Within SG4, Cu3Au-type Pt3Hf (-0.75% biaxial strain in the (001) plane) is found to have an electronic density of states near the Fermi level (within about 0.2 eV) of 0.059 states/eV per atom, an E_strain of 2.364 meV/atom and a ⟨σ∥⟩ (tension positive) of -3.200 GPa.

Au5Si (P-62m) was studied in WC, where its electronic density of states near the Fermi level (within about 0.2 eV) equals 0.339 states/eV per atom.

Within PBEsol, VGeAs (I4mm) is found to have an electronic density of states near the Fermi level (within about 0.2 eV) of 0.566 states/eV per atom and an average Fermi velocity of 3.529 10⁵ m/s.

Within r2SCAN, AlTi2TaB (P4/mmm) is found to have an electronic density of states near the Fermi level (within about 0.2 eV) of 0.533 states/eV per atom.

Within PBEsol, Ni5Ta (Cmmm) (-1.5% biaxial strain in the (001) plane) is found to have an electronic density of states near the Fermi level (within about 0.2 eV) of 0.794 states/eV per atom, an E_strain of 5.332 meV/atom and a ⟨σ∥⟩ (tension positive) of -5.018 GPa.

Pd2InCu3 (P4/mmm) was studied in HSE06, where its electronic density of states near the Fermi level (within about 0.2 eV) equals 0.209 states/eV per atom.

Within PBEsol, AgCoB (P4/nmm) is found to have an electronic density of states near the Fermi level (within about 0.2 eV) of 0.420 states/eV per atom, a shear modulus (VRH average) of 54.79 GPa, a VRH Young's modulus of 149.1 GPa, a C11 of 278.8 GPa, a C12 of 98.19 GPa and a C13 of 157.6 GPa.

TaNi2 (P6/mmm) (on the lattice of MoNi2) was studied in r2SCAN, where its electronic density of states near the Fermi level (within about 0.2 eV) equals 1.072 states/eV per atom, its average Fermi velocity equals 3.941 10⁵ m/s and its maximum site-projected spin moment equals 0.000 μB.